First-principles data

compound; functional; remark; Young's contact angle [degrees]
Cr(110)/MoN(10−11) (δ-MoN type); r2SCAN+rVV10; this method failed its lab check; 70
TiN(001)/Sn-terminated SrSnO₃(010) (orthorhombic perovskite type); r2SCAN+rVV10; this method failed its lab check; 53
Zn(0001)/SrO-terminated SrTiO₃(001) (cubic perovskite type); r2SCAN+rVV10; this method failed a lab check: a work of adhesion's change between two substrates; 86
Ir(111) on MoB2(10−14) (rhombohedral MoB2 structure); r2SCAN+rVV10; -; 60